DFT results

Crystal & Symmetry & Method & Remark & ΔH$_{f}$ [eV atom⁻¹] \\
\hline
Co$_{6}$PbSb & P4/mmm & GGA-PBEsol & doubtful: it includes the strain energy of another functional's geometry & 0.27 \\
Sn4Ge3Si3 & Imm2 & GGA-PBEsol & - & 0.11 \\